DFT results

Calculations on KCsSBr3I3 [R3m] with SevenNet-l3i5+D3(BJ) (machine-learned potential) (remark: doubtful: the cell and its end members may not have kept one structure) yield a mixing energy relative to K2SBr3I3 and Cs2SBr3I3 in the R3m structure of 5.270 meV per atom.